{"formula": "thermal ALD, film: NbSi2, starting surface: NbSi2(10-12), Si-terminated, pulse sequence: NbCl5, SiHCl3, H2", "case": "doses: 10 Pa for 2 s then 100 Pa for 10 s then 100 Pa for 10 s, with 5 s purges", "xc": "a mean-field microkinetic model on optB88-vdW//rev-vdW-DF2 (worse than guessing on published processes)", "remark": "this model missed its lab check; some by-products' volatility is assumed; saturation is unsure, as dense layers rebuild the surface; etching; that may be false, as this functional puts deposition too far uphill; the amount may depend on the film's assumed reach", "net Nb atom uptake per ALD cycle at 300 °C [atoms/nm²]": -5.0, "net Si atom uptake per ALD cycle at 300 °C [atoms/nm²]": -10, "net Nb atom uptake per ALD cycle at 400 °C [atoms/nm²]": -5.0, "net Si atom uptake per ALD cycle at 400 °C [atoms/nm²]": -10}